Calculated properties

- ilmenite NiTiO3 (space group R-3): HSEsol maximum phonon frequency at Γ with the non-analytical term correction 804 cm^-1
- zinc-blende boron phosphide (space group F4̄3m, no. 216): r2SCAN, harmonic maximum phonon frequency at Γ with the non-analytical term correction 822 cm^-1, ωTO(Γ) 818 cm^-1; vs experimental value: zone-centre LO phonon = 25 THz, zone-centre TO phonon = 24.6 THz, or 821 cm⁻¹